Computed values

According to r²SCAN, In6GaAs7 [I-4m2] has a unit-cell edge length a of 4.272 Å and a c of 42.41 Å.
At the r²SCAN level, Si-site Pt (site 1 of 2) in SiO2 (silicon(IV) oxide) [P212121] (6.25% Pt doping) shows a M_tot per cell of 2 μB and a maximum local spin moment of 0.791 μB.
According to GAM, Ag2CuSnSe4 [I-4] has a DOS near E_F (about ±0.2 eV) of 0.676 states/eV per atom.
According to HSE, Pd-site Cu in K2PdF6 (potassium hexafluoropalladate(IV)) [P-3m1] (on 1 of 6 sublattice sites) (remark: doubtful) has a calculated maximum gap around the Fermi energy of 1.934 eV.
At the SevenNet-l3i5 (machine-learned potential) level, a neutral vacancy on the Cu sublattice in Ni3Cu [Cmmm] (Ni-rich environment, 32 atoms per supercell) shows a formation energy of 1.3 eV.
At the HSE level, SrInAlS4 [P4/nbm] shows an elastic tensor component C44 of 15.12 GPa, a Poisson's ratio (Voigt–Reuss–Hill average) of 0.263, a longitudinal wave velocity of the polycrystalline aggregate of 4.279 km/s, a shear sound speed (polycrystalline) of 2.426 km/s and a Debye characteristic temperature from elastic data of 272.5 K.
According to MS-PBEl, LiVTiSe4 [Cm] has a net magnetic moment μ of 0.3 μ_B/atom.
According to r²SCAN+rVV10, Sc2Cu3Al [P63/mmc] has a DOS near E_F (about ±0.4 eV) of 0.646 states/eV per atom.